DFT results

We ran optB88-vdW//rev-vdW-DF2 on the reaction H2* → 2 H* on Mo(110) precovered with 1.1 PhEt per nm² (1.75 nm² cell, PhEt: ethylbenzene) (remark: the same calculation in rev-vdW-DF2 missed its lab check on clean surfaces' barriers; the clean surface's cell may differ in width) and found that its E_TS(covered) − E_TS(clean), both relative to the gas phase is 0.00 eV.